Simulation summary

We ran LAK on r2SCAN geometries on a Zn atom (bonded to 4 O; to 3 O without the defect; 3.75 Å from the defect) at interstitial H (charge -1; as H on metal; nearest metals Ga at 1.5 Å, Ga at 2.8 Å, Zn at 3.0 Å, Ga at 3.1 Å and Zn at 3.7 Å) in low-density non-crystalline InGaZnO4 (mass density 5.24 g/cm³) (remark: such values missed their lab check; a learned potential made the glass; usually not the lowest form at this charge) and found that its ⁶⁷Zn quadrupole coupling constant (C_Q) is 49.0 MHz.